Simulation summary

Task: estimate the GGA-PBEsol result for the band of the Si-O stretch of OH bonded to Hf and Si (mixed with the torsion of OH bonded to Si; 2 modes per cell) at the reacting site before the step Hf-O-H* + HfCl4 → Hf-O-HfCl3* + HCl (earlier: HfCl4 binds at O-H and loses Cl as HCl, then H2O replaces the grafted group's Cl with OH, releasing HCl (three times)) on α-cristobalite SiO2(101) with 4.9 single silanols per nm² (1.6 nm² cell) (remark: such values missed their lab check in r2SCAN+rVV10).
Answer: harmonic wavenumber (intensity-weighted mean) 839 cm-1

Task: estimate the r2SCAN+rVV10 result for a gain peak (mostly the O-H stretch of OH bonded to Si) in the infrared difference spectrum (after less before, reacting groups only, field normal to the surface, 20 cm-1 line width) of the step O-H* + HfCl4 → O-HfCl3* + HCl on OH/NH-terminated β-Si3N4(0001) (6.0 OH nm⁻², 6.0 NH nm⁻²) (in-plane cell area of 1.5 nm²) (remark: such values missed their lab check in r2SCAN+rVV10; the product may have lower forms).
Answer: harmonic wavenumber 3807 cm-1